Computed values

V3WO8 [Cmmm, orthorhombic] | r2SCAN | atomic volume: 10.4 Å³ per atom
In2BAs3 [P3m1, trigonal], under biaxial strain of +2% in the (0001) plane | PBE | atomic volume: 25.0 Å³ per atom
Sr2AlNbO6 [P4/mmm, tetragonal] | SevenNet-l3i5 (machine-learned potential) | atomic volume: 12.5 Å³ per atom
CdZnO2 [Pmc21], +1.5% uniaxial strain along [100] | PBE | atomic volume: 14.6 Å³ per atom
Li3Ni2VO6 [C2/m, monoclinic] | PBE+U | atomic volume: 9.1 Å³ per atom
PbAlGeH [P3m1, trigonal], +3% axial strain in the [0001] direction | PBEsol | atomic volume: 18.6 Å³ per atom
TiCoGa5 [P4/mmm, tetragonal], +2% axial strain in the [001] direction | rev-vdW-DF2 | atomic volume: 15.4 Å³ per atom
PdCuSn2 [Pnnm, orthorhombic] | SevenNet-0 (machine-learned potential) | atomic volume: 20.1 Å³ per atom